DFT results

Y<sub>3</sub>GeN (Cmcm, no. 63) was studied in r2SCAN meta-GGA (remark: metallic, and in good metals electrons carry most of the heat), where its K/G equals 1.65, its longitudinal wave velocity equals 5.53 km s⁻¹, its speed of sound (transverse waves) equals 3.20 km s⁻¹, its mean sound velocity v<sub>m</sub> equals 3.55 km s⁻¹, its Debye temperature (Θ<sub>D</sub>) equals 383 K and its κ<sub>L</sub>,min equals 0.87 W/(m K).

Within r2SCAN meta-GGA, Y<sub>2</sub>NiCu<sub>3</sub> (Pmm2, no. 25) is found to have a hyperbolic bandwidth of 0.00 eV and a mean ε2 over 800–2500 nm (interband only, no Drude term) of 41.

NaBa3O2 (Cmcm) was studied in r²SCAN+rVV10, where its Bader partial charge averaged over Na sites equals -0.81 e, its Bader partial charge averaged over Ba sites equals 1.23 e and its Bader partial charge averaged over O sites equals -1.44 e.

Within r²SCAN+rVV10, La<sub>3</sub>Bi<sub>2</sub>Te (Immm, no. 71) (remark: metallic, and in good metals electrons carry most of the heat) is found to have a r²SCAN Wiedemann-Franz electronic thermal conductivity κ<sub>el</sub> at 300 K of 27 W/(m K), a K/G of 1.81, a longitudinal wave velocity of 3.59 km s⁻¹, a speed of sound (transverse waves) of 2.02 km s⁻¹, a mean sound velocity v<sub>m</sub> of 2.25 km s⁻¹, a Debye temperature (Θ<sub>D</sub>) of 204 K and a κ<sub>L</sub>,min of 0.39 W/(m K).

Within r2SCAN meta-GGA, Mg<sub>4</sub>NiCu<sub>2</sub> (R-3m, no. 166) is found to have a CIE 1976 lightness of 85, an a* value of 1, a yellowness (b*) of 0.00 and a C* value in CIELAB color space of 1.

Sr<sub>2</sub>As (Pnnm, no. 58) was studied in r²SCAN+rVV10, where its E<sub>form</sub> equals -1.05 eV per atom.

Within r²SCAN+rVV10, C<sub>8</sub>H<sub>5</sub>BrO<sub>4</sub> (P-1, no. 2) is found to have an E(VB) − E(VB−1) of 0.00 eV.

Ag2Ga2Sn (C2/m) was studied in r2SCAN meta-GGA, where its worst-axis ρ<sub>0λ</sub> equals 13.9 ×10⁻¹⁶ Ω m².